First-principles data

- Al₄PtRu (space group R3̄m), neutral ruthenium antisite on the aluminum site (Ru_Al) (4-fold site), 24-atom supercell: PBEsol density of states within about 0.4 eV of the Fermi level 0.530 states/eV per atom
- Hf₃Pd₈Pt₄Zr (space group I4/mmm): PBEsol volume 15.6 Å³ per atom